Simulation summary

When Cr1 Mn1 O6 W1 (No. 2) is calculated with HSE06, the computed direct band gap is 2.37 eV and the computed fundamental gap including spin–orbit effects is 2.21 eV.
We ran HSE06 on Ir1 K2 Li3 O6 (No. 12) and found that its computed direct band gap is 1.25 eV.
When Cs2 Mg2 O12 W3 (No. 198) is calculated with HSE06, the computed direct band gap is 6.41 eV, the computed fundamental gap including spin–orbit effects is 6.38 eV and the computed smallest same-k valence-to-conduction gap with SOC is 6.40 eV.
When F3 Ti1 (No. 65) is calculated with r2SCAN+U, the computed direct band gap is 1.47 eV.
We ran HSE06 on Au1 S2 Sc1 (No. 160) and found that its computed direct band gap is 2.37 eV, its computed fundamental gap including spin–orbit effects is 1.43 eV and its computed smallest same-k valence-to-conduction gap with SOC is 2.30 eV.
We ran GW (G₀W₀@r2SCAN) on F4 H3 K1 (No. 167) and found that its computed direct band gap is 13.15 eV, its quasiparticle renormalization factor Z at the VBM is 0.83 and its QP weight at the CBM is 0.91.
We ran HSE06 on Br6 Pd1 Se2 (No. 2) and found that its computed direct band gap is 2.35 eV and its computed fundamental gap including spin–orbit effects is 2.23 eV.
When Cl1 Eu1 I1 (No. 62) is calculated with HSE06, the computed direct band gap is 3.11 eV and the computed fundamental gap including spin–orbit effects is 2.83 eV.
We ran HSE06 on Nb3 O24 P6 Sb1 (No. 7) and found that its computed direct band gap is 2.96 eV, its computed fundamental gap including spin–orbit effects is 2.89 eV and its computed smallest same-k valence-to-conduction gap with SOC is 2.95 eV.
We ran HSE06 on C4 N3 Na1 (No. 2) and found that its computed direct band gap is 4.94 eV and its computed fundamental gap including spin–orbit effects is 4.91 eV.
We ran HSE06 on C₁₂H₁₀MgO₅S (No. 15) and found that its computed direct band gap is 4.28 eV and its computed fundamental gap including spin–orbit effects is 4.18 eV.
We ran HSE06 on C6H10N4O4 (P-1) and found that its computed direct band gap is 3.10 eV and its computed fundamental gap including spin–orbit effects is 3.07 eV.
When Cd2CP2O6Cl2·5H2O (P-1) is calculated with HSE06, the computed direct band gap is 5.81 eV and the computed fundamental gap including spin–orbit effects is 5.64 eV.
We ran HSE06 on C₂₀H₁₄CuN₁₀O₁₄S₄ (No. 2) and found that its computed direct band gap is 2.68 eV.
When C2 Cl4 S2 (No. 14) is calculated with HSE06, the computed direct band gap is 4.25 eV and the computed fundamental gap including spin–orbit effects is 4.25 eV.
We ran HSE06 on Li1 Na3 Te2 (No. 115) and found that its computed direct band gap is 3.10 eV, its computed fundamental gap including spin–orbit effects is 2.84 eV and its computed smallest same-k valence-to-conduction gap with SOC is 2.84 eV.